Within HSE, the (101) surface plane of YCu2O4 (I41/a) (O termination above O and 3 Cu, from the bulk band edges) is found to have an ionization potential (IP) of 8.62 eV.
Within r²SCAN+rVV10, the (110) surface plane of AgCuZnSiTe4 (I-4) (half a plane of AgCuTe2 termination above Te, from the bulk band edges) is found to have an ionization potential (IP) of 5.13 eV.